{"compound": "GaF3(01-12) at its fivefold site", "system": "top Ga atom (originally bonded to 5 F) carrying 1 C2H5 (the surface has 1 F fewer), 2.01 nm² cell", "method": "r²SCAN+rVV10", "remark": "a state may be metastable", "Bader charge on Ga [e]": 1.92, "total net charge on the ligands (Bader) [e]": -0.27, "Ga atom outward displacement [Å]": 0.44, "minimum Ga-surface bond length [Å]": 1.93, "number of surface bonds retained by the Ga atom": 5}
{"compound": "fluorinated β-Ga2O3(010) with 11.6 F/nm²", "system": "top Ga atom (originally bonded to 3 F and 2 O) carrying 1 dmae (the surface has 1 F fewer; dmae = 2-dimethylaminoethoxide), 1.37 nm² cell", "method": "r²SCAN+rVV10", "remark": "the surface is metastable, as it has a lower form", "Bader charge on Ga [e]": 2.02, "total net charge on the ligands (Bader) [e]": -0.41, "Ga atom outward displacement [Å]": 0.26, "minimum Ga-surface bond length [Å]": 1.92, "number of surface bonds retained by the Ga atom": 4}
{"compound": "HfZrO4", "space_group": "Cmmm", "system": "Ga on Zr's site", "method": "r²SCAN", "remark": "this charge state isn't settled", "Bader charge on Ga for defect charge state q = -3 [e]": 1.14}